First-principles data

HSE06-D3(BJ) on r2SCAN+rVV10 geometries gives a bilayer of WSiGeN4 (N-Si-N-W-N-Ge-N from the bottom) on MoSi2N4 sliding from AbBcBbA BaAcAaB to AbBcBbA CbBaBbC stacking (bottom-up stacking notation, uppercase anions, strained into a commensurate 1×1 cell) (remark: not checked against measurements) a change in the electrostatic potential discontinuity, top-side minus bottom-side vacuum of 0.6 mV and a 2D ferroelectric polarization (half the magnitude of the out-of-plane dipole change per area on switching) of 0.003 pC/m.
rev-vdW-DF2 gives a bilayer of H-MoSTe (S-Mo-Te from the bottom) sliding from AbA BaB to AbA CbC stacking (stacking sequence read from the bottom up, capital letters denote anions) (remark: not checked against measurements; rough, as the gap is nearly or fully closed) a change in the electrostatic potential discontinuity, top-side minus bottom-side vacuum of -30.4 mV and a 2D ferroelectric polarization (half the magnitude of the out-of-plane dipole change per area on switching) of 0.135 pC/m.
HSE06-D3(BJ) on r2SCAN+rVV10 geometries predicts that a PtSe<sub>2</sub>-supported ZrSSe layer (S-Zr-Se bottom to top) under the AbC AbC → AbC BcA sliding transition (bottom-up stacking notation, uppercase anions, strained into a commensurate 1×1 cell) (remark: not checked against measurements) has a change in the electrostatic potential discontinuity, top-side minus bottom-side vacuum of -103.0 mV and a 2D ferroelectric polarization (half the magnitude of the out-of-plane dipole change per area on switching) of 0.456 pC/m.
HSE06-D3(BJ) on r2SCAN+rVV10 geometries predicts that a parallel bilayer van der Waals heterostructure of MgCl<sub>2</sub> on PtSe<sub>2</sub> undergoing interlayer sliding from AbC AbC to AbC BcA (bottom-up stacking notation, uppercase anions, strained into a commensurate 1×1 cell) (remark: not checked against measurements) has a change in the electrostatic potential discontinuity, top-side minus bottom-side vacuum of -56.8 mV and a 2D ferroelectric polarization (half the magnitude of the out-of-plane dipole change per area on switching) of 0.251 pC/m.
HSE06-D3(BJ) on r2SCAN+rVV10 geometries predicts that a bilayer of BiTeI (Te-Bi-I from the bottom) on BiTeI (I-Bi-Te from the bottom) sliding from AcB CaB to AcB AbC stacking (stacking sequence read from the bottom up, capital letters denote anions) (remark: not checked against measurements) has a change in the electrostatic potential discontinuity, top-side minus bottom-side vacuum of 74.0 mV and a 2D ferroelectric polarization (half the magnitude of the out-of-plane dipole change per area on switching) of 0.328 pC/m.
HSE06-D3(BJ) on r2SCAN+rVV10 geometries predicts that a bilayer of MoSiGeN4 (N-Ge-N-Mo-N-Si-N from the bottom) on MoSiGeN4 (N-Si-N-Mo-N-Ge-N from the bottom) sliding from AbBcBbA BcCaCcB to AbBcBbA CaAbAaC stacking (stacking sequence read from the bottom up, capital letters denote anions) (remark: not checked against measurements) has a change in the electrostatic potential discontinuity, top-side minus bottom-side vacuum of -180.2 mV and a 2D ferroelectric polarization (half the magnitude of the out-of-plane dipole change per area on switching) of 0.798 pC/m.